1. Ti2TaMoSi4 in Pmm2: vdW-DF-cx E_form -0.42 eV atom⁻¹
2. CGe4Si3 in P3m1, no. 156: PET-MAD-S 1.6 (machine-learned potential) E_form 0.32 eV atom⁻¹
3. HfGeO4 in P-4m2: MACE-MPA-0 (machine-learned potential) E_form -2.53 eV atom⁻¹
4. chrome carbide in Pnma, no. 62: DFT-PBE E_form -0.17 eV atom⁻¹ [lab value: formation enthalpy -85.35 kJ/mol]
5. Ge5PbSi4 in Cm, no. 8: PET-OMat-S (machine-learned potential) E_form 0.11 eV atom⁻¹
6. F5OSn2 in C2/m, no. 12: SevenNet-0 (machine-learned potential) E_form -2.26 eV atom⁻¹
7. ordered W0.5Mo0.5S1.5Se0.5 in P3m1, no. 156: r2SCAN+rVV10 (remark: doubtful: it includes the strain energy of another functional's geometry) E_form -0.91 eV atom⁻¹
8. Ga2AlP2As in P3m1: DFT (r2SCAN) E_form -0.57 eV atom⁻¹
9. AlN2Y in P3m1, no. 156: AM05 E_form -1.41 eV atom⁻¹
10. Ba3Zr3Sn2C2 in P-4m2: PET-MAD-S 1.6 (machine-learned potential) E_form -0.11 eV atom⁻¹
11. ordered W0.5Mo0.5Se2 in Pm, no. 6: PBE+D3(BJ) E_form -0.51 eV atom⁻¹
12. silicon carbide in P3m1, no. 156: r2SCAN+rVV10 (remark: doubtful: it includes the strain energy of another functional's geometry) E_form 0.51 eV atom⁻¹ [lab value: SiC (phase not stated): formation enthalpy -65.3 kJ/mol (298 K, marked uncertain)]